Within PBEsol ΔSCF on r2SCAN+rVV10 geometries, an O atom (bonded to H and C; donating an H bond to O) of intact adsorbed HCOOH on aminated m-HfO2(001) with 3.8 bridging NH2/nm² and 3.8 bridging OH/nm² (adsorbate coverage of 0.95 per nm²) (remark: not checked against measurements; the surface is metastable, as it has a lower form; at best metastable, as a reacted form is lower) is found to have a ΔBE(O 1s) vs. O bonded to H and C in HCOOH(g) of -2.08 eV.